{"formula": "L12 UTl3", "xc": "r2SCAN-L", "net moment [μB/atom]": 0.00}
{"formula": "CaBi2TiO6", "sg": "R3", "case": "at 4 GPa", "xc": "DFT (PBEsol)", "remark": "doubtful", "hole mass (harmonic mean over directions) [m_e]": 1.850}
{"formula": "tetragonal Cr1 Pt9 Ti2", "sg": "P4/mmm, no. 123", "case": "under biaxial strain of -3% in the (110) plane, other dimensions fixed", "xc": "DFT (r2SCAN)", "net moment [μB/atom]": 0.29}
{"formula": "hemusite (Cu6SnMoS8)", "case": "P = 8 GPa", "xc": "hybrid DFT (HSE06)", "computed smallest direct gap [eV]": 1.980, "hole mass (harmonic mean over directions) [m_e]": 0.522}
{"formula": "trigonal Bi1 Ga1 O6 W1", "sg": "P312, no. 149", "xc": "SCAN+rVV10", "hole mass (harmonic mean over directions) [m_e]": 0.558}
{"formula": "K2 O1", "case": "sheet", "xc": "DFT (PBEsol)", "remark": "without LO-TO splitting", "top optical phonon [cm-1]": 298}
{"formula": "monoclinic C2H9N4O4P", "sg": "Cc, no. 9", "case": "P = 1 GPa", "xc": "rVV10", "remark": "doubtful", "hole mass (harmonic mean over directions) [m_e]": 4.488}
{"formula": "tetragonal Cs1 O4 Rb2 Rh1", "sg": "I-4m2, no. 119", "case": "-3% strain along [001], no Poisson relaxation", "xc": "hybrid DFT (HSE06)", "net moment [μB/atom]": 0.25}
{"formula": "γ-InSe", "sg": "R3m", "experiment": "band gap 1.26 eV (γ, single crystal, 300 K, direct)", "xc": "evGW0@r2SCAN", "computed band gap [eV]": 1.43}
{"formula": "trigonal As1 Ca1 O6 Sb1", "sg": "P312, no. 149", "xc": "hybrid DFT (HSE06)", "computed band gap [eV]": 5.04}
{"formula": "CoCuO4", "sg": "Cmmm", "xc": "r2SCAN-L", "net moment [μB/atom]": 0.48}
{"formula": "triclinic S1 Se2", "sg": "P1, no. 1", "case": "(001)-plane biaxial strain: -2.4%", "xc": "DFT (LDA)", "mean electron mass [m_e]": 0.40}